Calculations on AgAlBeMgTe4 (I-4, tetragonal) with a search for surface states (r2SCAN+rVV10) yield a calculated energy depth to which empty surface states extend into the bandgap of 0.46 eV, a calculated extent of occupied surface states into the band gap of 0.09 eV and a calculated part of the energy gap Eg taken up by surface states of 0.55 eV.
Calculations on MgSiP2 (Pna21) with a search for surface states (r2SCAN) (remark: may differ on a face or cut of like energy) yield a calculated energy depth to which empty surface states extend into the bandgap of 0.31 eV, a calculated extent of occupied surface states into the band gap of 0.00 eV and a calculated part of the energy gap Eg taken up by surface states of 0.31 eV.
With a search for surface states (r2SCAN), we obtain for Ba2(SO4)2·H2O (P3121, trigonal) (remark: may differ on a face or cut of like energy) a calculated energy depth to which empty surface states extend into the bandgap of 0.01 eV, a calculated extent of occupied surface states into the band gap of 0.61 eV and a calculated part of the energy gap Eg taken up by surface states of 0.61 eV.
Calculations on CaMg2Te3 (P63/mmc) with a search for surface states (r2SCAN+rVV10) (remark: may differ on a face or cut of like energy) yield a calculated energy depth to which empty surface states extend into the bandgap of 0.00 eV, a calculated extent of occupied surface states into the band gap of 0.00 eV and a calculated part of the energy gap Eg taken up by surface states of 0.00 eV.